First-principles data

Compound, Space group, Functional, Density of states within about 0.2 eV of the Fermi energy [states/eV per atom]
NbMoAlC, P3̄m1, HSE06 hybrid DFT, 0.317
Sc₄Li₃Zn, P4/mmm, r2SCAN meta-GGA, 1.162